Computed values

formula  symmetry  system  functional  full width at half maximum of the defect emission at room temperature [eV]  total Huang-Rhys (HR) factor of the defect centre
InTeI  No. 14  Mg_In center  r²SCAN+rVV10  0.47  70.9
ZrHfN2IBr  No. 6  C_N center  the study of a defect (r²SCAN+rVV10, along one configuration coordinate)  0.36  5.6